DFT results

the barium terbium rhenium oxide Ba2TbReO6 in Fm-3m was studied in DFT-r2SCAN, where its Vzz(Ba) equals -0.14 ×10²¹ V/m², its EFG asymmetry parameter η at the Ba site equals 0.00, its size of the Ba NMR quadrupolar coupling CQ equals 0.794 MHz, its highest Ba NQR frequency equals 0.397 MHz, its Vzz(O) equals 1.99 ×10²¹ V/m² and its EFG asymmetry parameter η at the O site equals 0.13.

the yttrium magnesium carbide Y3Mg3C in Fd-3m was studied in DFT-r2SCAN, where its Vzz(Y) equals -12.9 ×10²¹ V/m², its EFG asymmetry parameter η at the Y site equals 0.12, its Vzz(C) equals 0.45 ×10²¹ V/m² and its EFG asymmetry parameter η at the C site equals 0.00.

Within DFT-r2SCAN, the Hf-Ni-Pt compound Hf4NiPt3 in Pm is found to have a Vzz(Ni) of 4.42 ×10²¹ V/m², an EFG asymmetry parameter η at the Ni site of 0.16, a size of the Ni NMR quadrupolar coupling CQ of 17.3 MHz and a highest Ni NQR frequency of 8.69 MHz.

Within DFT-r2SCAN, KAg(SO4)2 in P-1 is found to have a Vzz(S) of -3.95 ×10²¹ V/m², an EFG asymmetry parameter η at the S site of 0.80, a size of the S NMR quadrupolar coupling CQ of 6.63 MHz and a highest S NQR frequency of 3.66 MHz.

ordered YPd2In0.5Al0.5 in P-3m1 was studied in DFT-r2SCAN, where its Vzz(Al) equals 3.47 ×10²¹ V/m², its EFG asymmetry parameter η at the Al site equals 0.00, its size of the Al NMR quadrupolar coupling CQ equals 12.3 MHz and its highest Al NQR frequency equals 3.69 MHz.

Within DFT-r2SCAN, Ba2AlRuO6 in R-3m is found to have a Vzz(Ru) of 0.061 ×10²¹ V/m², an EFG asymmetry parameter η at the Ru site of 0.00, a size of the Ru NMR quadrupolar coupling CQ of 0.674 MHz and a highest Ru NQR frequency of 0.202 MHz.

Within DFT-r2SCAN, SmFe2Ge2 in I4/mmm is found to have a Vzz(Fe) of -0.53 ×10²¹ V/m², an EFG asymmetry parameter η at the Fe site of 0.00, a Vzz(Ge) of 7.44 ×10²¹ V/m², an EFG asymmetry parameter η at the Ge site of 0.00, a size of the Ge NMR quadrupolar coupling CQ of 35.3 MHz and a highest Ge NQR frequency of 5.88 MHz.

NaCaPO4 in Cmcm was studied in DFT-r2SCAN, where its Vzz(Na) equals -1.38 ×10²¹ V/m², its EFG asymmetry parameter η at the Na site equals 0.60, its size of the Na NMR quadrupolar coupling CQ equals 3.46 MHz, its highest Na NQR frequency equals 1.83 MHz, its Vzz(Ca) equals -1.98 ×10²¹ V/m² and its EFG asymmetry parameter η at the Ca site equals 0.76.

Within DFT-r2SCAN, the Y-Ru-Rh compound Y5RuRh4 in P4/mmm is found to have a Vzz(Ru) of 2.80 ×10²¹ V/m², an EFG asymmetry parameter η at the Ru site of 0.00, a size of the Ru NMR quadrupolar coupling CQ of 31.1 MHz and a highest Ru NQR frequency of 9.33 MHz.

the palladium tin antimonide Pd4SnSb3 in Imm2 was studied in DFT-r2SCAN, where its Vzz(Sn) equals 6.79 ×10²¹ V/m² and its EFG asymmetry parameter η at the Sn site equals 0.04.

the Ca-Ni-Pt-Zn compound Ca2NiPtZn in Imm2 was studied in DFT-r2SCAN, where its Vzz(Ca) equals -2.72 ×10²¹ V/m², its EFG asymmetry parameter η at the Ca site equals 0.91, its size of the Ca NMR quadrupolar coupling CQ equals 2.68 MHz, its highest Ca NQR frequency equals 0.523 MHz, its Vzz(Ni) equals -4.99 ×10²¹ V/m² and its EFG asymmetry parameter η at the Ni site equals 0.49.

the thallium lanthanum neptunium selenide Tl2LaNpSe4 in P2/m was studied in r2SCAN+rVV10, where its Vzz(La) equals 3.96 ×10²¹ V/m², its EFG asymmetry parameter η at the La site equals 0.26, its size of the La NMR quadrupolar coupling CQ equals 19.7 MHz and its highest La NQR frequency equals 4.20 MHz.

the V-Ru-Zn compound V2Ru3Zn in P4/mmm was studied in DFT-r2SCAN, where its Vzz(V) equals 2.11 ×10²¹ V/m², its EFG asymmetry parameter η at the V site equals 0.00, its size of the V NMR quadrupolar coupling CQ equals 2.65 MHz, its highest V NQR frequency equals 0.568 MHz, its Vzz(Zn) equals -0.79 ×10²¹ V/m² and its EFG asymmetry parameter η at the Zn site equals 0.00.

teschemacherite (NH4HCO3) was studied in r2SCAN+rVV10, where its Vzz(C) equals 2.79 ×10²¹ V/m², its EFG asymmetry parameter η at the C site equals 0.58, its Vzz(N) equals -0.46 ×10²¹ V/m², its EFG asymmetry parameter η at the N site equals 0.84, its size of the N NMR quadrupolar coupling CQ equals 0.225 MHz and its highest N NQR frequency equals 0.216 MHz.

the francium rubidium copper oxide Fr2Rb2CuO2 in C2/m was studied in r2SCAN+rVV10, where its Vzz(Fr) equals 28.4 ×10²¹ V/m², its EFG asymmetry parameter η at the Fr site equals 0.22, its Vzz(Rb) equals 3.98 ×10²¹ V/m², its EFG asymmetry parameter η at the Rb site equals 0.35, its size of the Rb NMR quadrupolar coupling CQ equals 12.8 MHz and its highest Rb NQR frequency equals 6.55 MHz.

Within DFT-r2SCAN, the gadolinium tungsten boride GdWB4 in Pbam is found to have a Vzz(Gd) of -8.12 ×10²¹ V/m², an EFG asymmetry parameter η at the Gd site of 0.59, a size of the Gd NMR quadrupolar coupling CQ of 249 MHz, a highest Gd NQR frequency of 132 MHz, a Vzz(W) of -9.24 ×10²¹ V/m² and an EFG asymmetry parameter η at the W site of 0.05.